{"compound": "InGaZnO4 (amorphous, quench rate = 3 K/ps)", "system": "O atom (bonded to 1 Ga and 3 Zn; 3.05 Å from the defect) at an O vacancy holding two H (charge 0; as two H on metals; the missing O was bonded to 2 In, 1 Ga and 1 Zn; nearest metals Ga at 1.7 Å, Zn at 2.0 Å, In at 2.2 Å, In at 2.6 Å and Zn at 3.3 Å)", "method": "LAK on r2SCAN geometries", "remark": "such values missed their lab check; a learned potential made the glass", "¹⁷O quadrupole coupling C_Q (eQV_zz/h) [MHz]": 2.22}